Computed values

RPBE on rescaled r2SCAN geometries predicts that a neutral Al vacancy defect in scandium trialuminide (Al3Sc) (space group #221) (μ_Al taken from the elemental phase) (remark: not checked against measurements) has a formation enthalpy of 1.36 eV.
r2SCAN+rVV10 on rescaled r2SCAN geometries gives a neutral Al vacancy defect in AlSc (space group #221) (μ_Al taken from the elemental phase) (remark: not checked against measurements) a formation enthalpy of 1.51 eV.
RPBE on rescaled r2SCAN geometries predicts that a neutral N vacancy defect in divanadium nitride (V2N) (space group #162) (lowest-energy N site, referenced to elemental N) (remark: not checked against measurements) has a formation enthalpy of 2.86 eV.
r2SCAN+rVV10 on rescaled r2SCAN geometries predicts that a neutral Si vacancy defect in palladium silicide (Pd2Si) (space group #189) (lowest-energy Si site, referenced to elemental Si) (remark: not checked against measurements) has a formation enthalpy of 2.52 eV.
Measurements on Co (fcc, Fm-3m) find a vacancy formation energy of 1.25 eV (polycrystal, 833 to 1333 K, inferred from quenched-in internal friction, attribution to single vacancies uncertain, quenching). PBEsol on rescaled RPBE geometries gives a neutral Co vacancy in Co (space group P63/mmc) (ferromagnetic) (remark: not checked against measurements) a formation enthalpy of 2.15 eV.
r2SCAN meta-GGA predicts that a neutral Ta vacancy defect in tantalum nitride (TaN) (space group #189) (lowest-energy Ta site, referenced to elemental Ta) (remark: not checked against measurements) has a formation enthalpy of 3.16 eV.
r2SCAN meta-GGA predicts that a neutral Co vacancy defect in cobalt aluminide (CoAl) (space group #221) (μ_Co taken from the elemental phase) (remark: not checked against measurements; run without spin, though r2SCAN would give the crystal moments) has a formation enthalpy of 1.02 eV.
As measured, Au (Fm-3m) has a vacancy formation energy of 94.5 kJ/mol. PBEsol on rescaled r2SCAN geometries gives a neutral lattice vacancy in gold (Au) (space group #225) (remark: not checked against measurements) a formation enthalpy of 0.65 eV.
PBEsol on rescaled r2SCAN geometries predicts that a neutral Al vacancy in Mo3Al (space group Pm-3n) (removed Al referred to the pure element) (remark: not checked against measurements) has a formation enthalpy of 3.75 eV.
RPBE on rescaled r2SCAN geometries predicts that a neutral W vacancy defect in tungsten carbide (WC) (space group #187) (μ_W taken from the elemental phase) (remark: not checked against measurements) has a formation enthalpy of 6.02 eV.
RPBE on rescaled r2SCAN geometries gives a neutral Si vacancy defect in titanium disilicide (TiSi2) (space group #70) (μ_Si taken from the elemental phase) (remark: not checked against measurements) a formation enthalpy of 2.37 eV.
PBEsol on rescaled r2SCAN geometries gives a neutral Ti vacancy in Ti5Si3 (space group P63/mcm) (the lowest of the inequivalent Ti sites, removed Ti referred to the pure element) (remark: not checked against measurements) a formation enthalpy of 2.99 eV.